{"formula": "InGa₂P₃", "sg": "Cc", "xc": "DFT (PBE)", "remark": "doubtful: it includes the strain energy of another functional's geometry", "formation energy [eV/atom]": -0.32}
{"formula": "ScCuOTe", "sg": "Pmm2", "xc": "DFT (PBEsol)", "formation energy [eV/atom]": -1.42}